CH3NHCH2 on Ir(111); rev-vdW-DF2; d_min(C–Ir), adsorbate C to surface Ir 2.10 Å; d_min(N–Ir), adsorbate N to surface Ir 2.15 Å; C–H bond length in the adsorbate 1.10 Å; longest carbon-nitrogen bond length in the adsorbate 1.50 Å; N–H bond length in the adsorbate 1.03 Å